DFT results

amorphous In-Ga-Zn oxide (In:Ga:Zn = 2:2:1), O atom (bonded to 2 In, 1 Ga and 1 Zn; 3.96 Å from the defect) at interstitial H (charge -1; as H on metal; nearest metals Ga at 1.7 Å, Zn at 1.8 Å, Zn at 2.7 Å, Ga at 3.0 Å and Ga at 3.1 Å) / r2SCAN (remark: not checked against measurements; a learned potential made the glass; usually not the lowest form at this charge; without the cell's charged background, about 0.2 eV higher per unit of positive charge; with the core hole its sign may differ) / O 1s BE shift (initial state only) vs. mean O BE of the defect-free film: -0.13 eV / O 1s binding energy shift without final-state effects, relative to the same atom in the absence of the defect: -0.09 eV
amorphous SiO2 with 4.1 OH per nm², reaction [CHO2]* + Hf(NMe2)4 → NMe2* + [CHO2]Hf(NMe2)3 (Hf(NMe2)4 = tetrakis(dimethylamido)hafnium) at a full inhibitor layer of HCOOH (bound by HCOOH + OH* → CHO2* + H2O; 4.1 per nm²), less one molecule per cell,, 1.45 nm² cell / rev-vdW-DF2//r²SCAN+rVV10 (remark: not checked against measurements; one patch of a glass that a learned potential made; the slab has a lower form) / ΔE, separated reactants → adsorbed products: -1.46 eV / reaction energy from the separated reactants to the separated products: -0.91 eV
SnMe(NMe2)3 adsorbed on bare Cu(111), coverage 0.67 per nm², intact / vdW-DF2 (remark: at best metastable, as a reacted form is lower in r2SCAN+rVV10) / shortest bond from adsorbate Sn to surface Cu: 2.63 Å
O vacancy in amorphous HfO₂ stack with Pt(111) electrodes, 5.6 Å from the electrode's outer plane at interface 1, in the amorphous HfO2, at a site bonded to 3 Hf, 9.9×10¹³ per cm² / r2SCAN (remark: one site in one model; only metastable here) / charge state of the defect when the electrode sets the Fermi level: 2 e / electron transfer to the electrode from the defect (QTAIM/Bader), number of electrons: 0.88 / smallest Hf-Hf separation across the vacancy: 3.34 Å
reaction Ni(Cp)* → Ni* + (Cp)* on Ni(111) / r²SCAN+rVV10//rev-vdW-DF2 (remark: this method puts whole depositions too far uphill) / energy of reaction with all species adsorbed separately: 0.18 eV
gaseous SnCl2(OEt), name: dichloro(ethoxo)tin / binary-encounter-Bethe (BEB) theory on Hartree-Fock orbitals with an ωB97M-V threshold (remark: not checked against measurements) / Maxwell-averaged electron ionisation rate coefficient ⟨σv⟩ at T_e = 2 eV: 2.7e-16 m³/s / Maxwell-averaged electron ionisation rate coefficient ⟨σv⟩ at T_e = 3 eV: 2.5e-15 m³/s / Maxwell-averaged electron ionisation rate coefficient ⟨σv⟩ at T_e = 5 eV: 1.8e-14 m³/s / Maxwell-averaged electron ionisation rate coefficient ⟨σv⟩ at T_e = 10 eV: 1e-13 m³/s
isolated carbon atom on freestanding graphene with a one-ring, six-atom nanopore whose 6 rim carbons are replaced by nitrogen / r²SCAN+rVV10 (remark: r2SCAN+rVV10 missed the one such barrier measured; the atom falls into the opening, which then holds it; changing places with one of the sheet's atoms may be far easier) / sheet-crossing barrier E_b referenced to the landing site: 0.00 eV
3C-SiC (F-43m) with Bi on 3.12% of the C sites (1.5×10²¹ cm⁻³), periodic array of neutral dopants, at the undoped r2SCAN lattice, no spin-orbit coupling / LAK on r²SCAN geometries (remark: not checked against measurements) / CBM shift upon doping, with host-core alignment: -0.192 eV / unfolded spectral weight of the conduction band minimum: 95 % / CBM weight on Bi: 3.5 %